Calculated properties

PBEsol ΔSCF on r2SCAN+rVV10 geometries run on bare Co(0001), surface Co atom (bonded to 9 Co, and to Ti of the adsorbate; 0.2 Å below the adsorbate-free surface's top heavy atom) beside intact adsorbed TiCl4, coverage 1.19 per nm² (remark: its lab check passed, but had no case like this; about the mean of a spin-split line) finished: XPS chemical shift of Co 2p3/2 from the substrate component = 0.14 eV